crystal  symmetry  system  theory  remark  result
atomic Zn adlayer on Mo(110)  -  lateral cell area: 1.12 nm²  rev-vdW-DF2  -  φ (coverage 0.9 nm⁻²) 4.66 eV; Bader net charge per adsorbed species (mean) at 0.9/nm² -0.06 e; φ (coverage 14.3 nm⁻²) 4.59 eV; Bader net charge per adsorbed species (mean) at 14.3/nm² -0.07 e; φ (coverage 18.7 nm⁻²) 4.45 eV; Bader net charge per adsorbed species (mean) at 18.7/nm² -0.05 e
Cu  No. 225  free-standing 0.85 nm diameter [111] nanowire, 31 atoms per period  RPBE on rescaled r2SCAN geometries  this method missed its lab check on elements' work functions  electron work function 4.13 eV
an adlayer of CH on Ru(10-15)  -  1.35 nm² cell  rev-vdW-DF2  -  φ (coverage 13.3 nm⁻²) 3.93 eV; Bader net charge per adsorbed species (mean) at 13.3/nm² -0.46 e; φ (coverage 14.8 nm⁻²) 3.75 eV; Bader net charge per adsorbed species (mean) at 14.8/nm² -0.44 e